First-principles data

amorphous HfO2 between Pt(111) electrodes, Hf atom (bonded to 6 O at 2.04 to 2.50 Å and 1 N at 2.22 Å; bonded to the added N; 3.0 Å into the amorphous HfO2 from the electrode's outer plane) at interstitial N (0.9 Å outside the electrode's outer plane) in a stack
functional: LAK ΔSCF on r²SCAN geometries
remark: atoms' shifts narrowly missed their lab check; one small model of the interface; the stack has a lower, rebuilt form; the oxide's binding energies are probably too high
Hf 4f chemical shift with respect to HfF$_{4}$ vapour (solid's binding energy from the Fermi level, vapour's from the vacuum level): -9.45 eV